{"formula": "Mn2ZnGaGe2", "sg": "Cmcm", "xc": "DFT-PBEsol", "remark": "doubtful", "energy of mixing from MnGaGe and MnZnGe in the I4/mmm structure [meV/atom]": -11.09}